First-principles data

Crystal  Case  Theory  Remark  Result
hydrogen-passivated Si0.5Ge0.5(100)-(2×1) surface with a single H on every dimer atom  reaction Ge-H* + HfCl4 → Ge-HfCl3* + HCl, 1.22 nm² cell  r2SCAN+rVV10  one random arrangement of the alloy  H–Cl separation at the saddle point for the bond that forms 1.39 angstrom; Hf–Ge separation at the saddle point for the bond that forms 2.77 angstrom; dTS(Ge–H) of the bond cleaved in the reaction 2.13 angstrom; lower limit on the imaginary-mode wavenumber at the TS 226 1/cm
hydroxylated monoclinic HfO2(-111), with 2.3 terminal OH and 2.3 bridging OH per nm²  reaction O-H* + AlCl3 → O-AlCl2* + HCl (first ligand exchange), 1.31 nm² cell  r2SCAN+rVV10  other bonds change too; the saddle covers only part of the step; the saddle may be that of another motion  saddle-point distance R(H···Cl) of the bond formed in the reaction 2.08 angstrom; saddle-point distance R(Al···O) of the bond formed in the reaction 3.21 angstrom; TS bond length of the scissile O-H bond 0.97 angstrom; TS bond length of the scissile Al-Cl bond 2.15 angstrom
4H-SiC(0001) with 1 ML of H (one atop each surface Si)  reaction Si-H* + MoO2Cl2 → Si-MoO2Cl* + HCl, 0.98 nm² cell  r2SCAN+rVV10  on the hexagonally stacked one of this polytype's two terraces  H–Cl separation at the saddle point for the bond that forms 1.40 angstrom; Mo–Si separation at the saddle point for the bond that forms 3.11 angstrom; dTS(Si–H) of the bond cleaved in the reaction 2.39 angstrom; lower limit on the imaginary-mode wavenumber at the TS 186 1/cm
amorphous WO3 with 4.1 OH per nm² (a model of tungsten's native oxide)  reaction O-H* + HfCp2Cl2 → O-Hf(C5H5)2Cl* + HCl (HfCp2Cl2 = dichlorobis(cyclopentadienyl)hafnium), 1.46 nm² cell  r2SCAN+rVV10  a structure isn't fully relaxed; one patch of a glass that a learned potential made  H–Cl separation at the saddle point for the bond that forms 1.51 angstrom; Hf–O separation at the saddle point for the bond that forms 2.15 angstrom; dTS(O–H) of the bond cleaved in the reaction 1.28 angstrom; dTS(Hf–Cl) of the bond cleaved in the reaction 3.67 angstrom; lower limit on the imaginary-mode wavenumber at the TS 525 1/cm; ZPE correction to the transition-state energy, relative to the separated reactants -0.13 eV